First-principles data

[MACE-MPA-0 (machine-learned potential)] Ca2 Hf1 O6 Zr1 [P4/mmm]: lowest optical-branch frequency at the BZ center (negative for an imaginary mode) = -221.7 cm⁻¹